Calculated properties

| formula | system | theory | remark | ΔIIR gained per cell (equal-height single line) [km/mol] |
|---|---|---|---|---|
| α-cristobalite SiO2(101) surface with 4.9 single silanol groups per nm² | gain peak (mostly the antisymmetric deformation of CH3 bonded to Si) in the infrared difference spectrum (after less before, reacting groups only, field normal to the surface, 20 cm-1 line width) of the step O-H* + SiMe3(NEt2) → O-SiMe2(NEt2)* + CH4, 1.6 nm² cell | r2SCAN+rVV10 | not checked against measurements; the product may have lower forms | 6.5 |
| Ru(0001), with a quarter layer of O in hcp hollows (2×2) | gain peak (mostly the umbrella of CH3 bonded to C) in the infrared difference spectrum (after less before, reacting groups only, field normal to the surface, 20 cm-1 line width) of the step ZnEt2 → ZnEt* + Et*, 1.0 nm² cell | r2SCAN+rVV10 | not checked against measurements; the product may have lower forms | 3.1 |
| hydrogen-terminated silicon (100)-(2×1) with one hydrogen atom at each end of every dimer | gain peak (mostly the antisymmetric C-H stretch of CH3 bonded to N; the higher in wavenumber of 2 such) in the infrared difference spectrum (after less before, reacting groups only, field normal to the surface, 20 cm-1 line width) of the step Si-H* + HfCp(NMe2)3 → Si-Hf(C5H5)(NMe2)2* + HNMe2, 1.2 nm² cell | r2SCAN+rVV10 | not checked against measurements; the product may have lower forms | 3.2 |
| β-Si3N4(0001) with surface densities of 6.0 nm⁻² for NH2 and 6.0 nm⁻² for NH | gain peak (mostly the antisymmetric N-H stretch of weakly hydrogen-bonded NH2 bonded to Hf and Si) in the infrared difference spectrum (after less before, reacting groups only, field normal to the surface, 20 cm-1 line width) of the step N-H* + HfBr4 → N-HfBr3* + HBr, 1.5 nm² cell | r2SCAN+rVV10 | not checked against measurements; the product may have lower forms | 24 |